First-principles data

When tetragonal Hf1 In1 Ir2 [I4/mmm, #139] is calculated with r2SCAN, the net spin moment is 0.0 Bohr magnetons per atom.